At the LDA level, Ta$_{12}$Ga$_3$Ge (space group Fm$\bar{3}$, cubic) (remark: doubtful: it includes the strain energy of another functional's geometry) shows an energy of mixing from Ta3Ge and Ta3Ga in the Pm-3n structure of 3.485 meV/atom.